{"formula": "YCoSi2", "sg": "Cmcm", "case": "in the LaCoSi2 lattice", "xc": "GGA-PBEsol", "density of states N(E) averaged over approximately E_F ± 0.2 eV [states/eV per atom]": 0.520}
{"formula": "Hf3ZrBi2As2", "sg": "P3m1", "xc": "GGA-PBEsol", "density of states N(E) averaged over approximately E_F ± 0.2 eV [states/eV per atom]": 0.243, "G_H [GPa]": 58.08, "aggregate Young's modulus Y (VRH) [GPa]": 148.8, "elastic constant C11 [GPa]": 158.4, "elastic constant C12 [GPa]": 81.61, "elastic constant C13 [GPa]": 92.11}
{"formula": "GdYP2", "sg": "R-3m", "case": "+2.4% biaxial strain in the (0001) plane, other dimensions held", "xc": "GGA-PBEsol", "density of states N(E) averaged over approximately E_F ± 0.2 eV [states/eV per atom]": 0.108, "spin polarisation near the Fermi level [%]": 21.08, "maximum atom-resolved spin moment [Bohr magnetons]": 6.793, "E_strained − E_unstrained [meV/atom]": 15.36, "average in-plane normal stress (+ tensile, − compressive) [GPa]": 4.523}
{"formula": "MoMg6", "sg": "Fm-3m", "xc": "HSE", "density of states N(E) averaged over approximately E_F ± 0.2 eV [states/eV per atom]": 0.578}
{"formula": "InAl3Se2Te4", "sg": "Imm2", "xc": "r²SCAN", "density of states N(E) averaged over approximately E_F ± 0.2 eV [states/eV per atom]": 0.428}
{"formula": "UIrGa5", "sg": "P4/mmm", "case": "+1.5% [100] uniaxial strain", "xc": "TM", "density of states N(E) averaged over approximately E_F ± 0.2 eV [states/eV per atom]": 0.510}
{"formula": "CaSr2RhO5", "sg": "Immm", "xc": "OFR2", "density of states N(E) averaged over approximately E_F ± 0.2 eV [states/eV per atom]": 0.302}
{"formula": "W2MnPtNi2", "sg": "P4mm", "xc": "r²SCAN", "remark": "not the ground state", "density of states N(E) averaged over approximately E_F ± 0.2 eV [states/eV per atom]": 0.560, "spin polarisation near the Fermi level [%]": 1.96, "G_H [GPa]": 89.59, "aggregate Young's modulus Y (VRH) [GPa]": 238.9, "elastic constant C11 [GPa]": 455.6, "elastic constant C12 [GPa]": 113.9}
{"formula": "Y2Hf3N4", "sg": "P-3m1", "xc": "HSEsol", "density of states N(E) averaged over approximately E_F ± 0.2 eV [states/eV per atom]": 0.208}
{"formula": "MgWMn2B4", "sg": "Pmmm", "xc": "WC", "density of states N(E) averaged over approximately E_F ± 0.2 eV [states/eV per atom]": 0.520}
{"formula": "Ir3Al", "sg": "I4/mcm", "case": "at 5 GPa", "xc": "GGA-PBEsol", "density of states N(E) averaged over approximately E_F ± 0.2 eV [states/eV per atom]": 0.761}
{"formula": "BaZnSb2", "sg": "I4/mmm", "case": "in the BaZnBi2 lattice", "xc": "DFT-LDA", "density of states N(E) averaged over approximately E_F ± 0.2 eV [states/eV per atom]": 0.169}
{"formula": "ThCr2Si2-type BaRh2As2", "sg": "I4/mmm", "xc": "MS2", "density of states N(E) averaged over approximately E_F ± 0.2 eV [states/eV per atom]": 0.583}
{"formula": "Ba2Cu2PAs", "sg": "P-6m2", "case": "biaxially strained by -3% in the (10-10) plane", "xc": "r²SCAN", "density of states N(E) averaged over approximately E_F ± 0.2 eV [states/eV per atom]": 0.074, "average in-plane normal stress (+ tensile, − compressive) [GPa]": -4.176}
{"formula": "La2Pt2SiGe3", "sg": "Amm2", "case": "+3% uniaxial strain along [001], other dimensions held", "xc": "r²SCAN", "density of states N(E) averaged over approximately E_F ± 0.2 eV [states/eV per atom]": 0.348, "uniaxial tensile stress (negative in compression) [GPa]": 4.959}
{"formula": "TaPd7", "sg": "I4/mmm", "case": "biaxially strained by +3% in the (110) plane", "xc": "rSCAN", "density of states N(E) averaged over approximately E_F ± 0.2 eV [states/eV per atom]": 0.434}
{"formula": "L21 MnCo2Al", "case": "biaxially strained by -1.6% in the (110) plane", "xc": "r²SCAN", "density of states N(E) averaged over approximately E_F ± 0.2 eV [states/eV per atom]": 0.481, "average electron speed at the Fermi level [10⁵ m/s]": 1.805, "spin polarisation near the Fermi level [%]": 54.79, "maximum atom-resolved spin moment [Bohr magnetons]": 2.730}
{"formula": "CaCoGe", "sg": "P4/nmm", "case": "at a pressure of 9 GPa", "xc": "HSE12s", "density of states N(E) averaged over approximately E_F ± 0.2 eV [states/eV per atom]": 0.326}
{"formula": "NbRu5Al4", "sg": "P4/mmm", "xc": "MS-B86bl", "density of states N(E) averaged over approximately E_F ± 0.2 eV [states/eV per atom]": 0.600}
{"formula": "Sr2PtNi3", "sg": "R-3m", "xc": "r²SCAN+rVV10", "density of states N(E) averaged over approximately E_F ± 0.2 eV [states/eV per atom]": 0.810}
{"formula": "Au4SnSb", "sg": "P4mm", "xc": "GGA-PBEsol", "density of states N(E) averaged over approximately E_F ± 0.2 eV [states/eV per atom]": 0.298}
{"formula": "Ir2NiAg3", "sg": "C2/m", "xc": "vdW-DF3-opt1", "density of states N(E) averaged over approximately E_F ± 0.2 eV [states/eV per atom]": 1.234}
{"formula": "Ni3Sb4", "sg": "C2/m", "xc": "N12", "density of states N(E) averaged over approximately E_F ± 0.2 eV [states/eV per atom]": 0.466}
{"formula": "orthorhombic iridium monosilicide", "case": "biaxially strained by +0.5% in the (001) plane", "xc": "GGA-PBEsol", "density of states N(E) averaged over approximately E_F ± 0.2 eV [states/eV per atom]": 0.438, "E_strained − E_unstrained [meV/atom]": 0.732, "average in-plane normal stress (+ tensile, − compressive) [GPa]": 1.829}
{"formula": "CaCu3PdZn2", "sg": "Fmm2", "case": "biaxially strained by -1.6% in the (001) plane", "xc": "GGA-PBEsol", "remark": "doubtful", "density of states N(E) averaged over approximately E_F ± 0.2 eV [states/eV per atom]": 0.340}
{"formula": "La4GeAsTe2", "sg": "P2/m", "xc": "mBEEF", "density of states N(E) averaged over approximately E_F ± 0.2 eV [states/eV per atom]": 0.349}
{"formula": "Sc4PdNi3", "sg": "R-3m", "xc": "r²SCAN", "density of states N(E) averaged over approximately E_F ± 0.2 eV [states/eV per atom]": 0.658}
{"formula": "zirconium monosulfide", "sg": "P4/nmm", "case": "under uniaxial strain of +2% in the [100] direction, other dimensions fixed", "xc": "r²SCAN", "density of states N(E) averaged over approximately E_F ± 0.2 eV [states/eV per atom]": 0.659, "average electron speed at the Fermi level [10⁵ m/s]": 4.768, "E_strained − E_unstrained [meV/atom]": 4.450, "uniaxial tensile stress (negative in compression) [GPa]": 3.979}
{"formula": "TaPt2", "sg": "Fd-3m", "case": "in the TaCo2 lattice", "xc": "r²SCAN", "density of states N(E) averaged over approximately E_F ± 0.2 eV [states/eV per atom]": 0.685, "G_H [GPa]": 305.4, "aggregate Young's modulus Y (VRH) [GPa]": 811.2, "elastic constant C11 [GPa]": 1072, "elastic constant C12 [GPa]": 642.7, "elastic constant C44 [GPa]": 386.9}
{"formula": "Zr3AlN", "sg": "Cmcm", "case": "biaxially strained by +1.6% in the (010) plane", "xc": "r²SCAN", "density of states N(E) averaged over approximately E_F ± 0.2 eV [states/eV per atom]": 0.514, "E_strained − E_unstrained [meV/atom]": 7.818, "average in-plane normal stress (+ tensile, − compressive) [GPa]": 4.470}
{"formula": "MgCoCu2B", "sg": "P4/mmm", "xc": "GGA-PBEsol", "density of states N(E) averaged over approximately E_F ± 0.2 eV [states/eV per atom]": 0.622}
{"formula": "titanium(III) nitride", "sg": "P-6m2", "xc": "WC", "density of states N(E) averaged over approximately E_F ± 0.2 eV [states/eV per atom]": 0.677, "average electron speed at the Fermi level [10⁵ m/s]": 2.725, "spin polarisation near the Fermi level [%]": 32.04, "maximum atom-resolved spin moment [Bohr magnetons]": 0.336}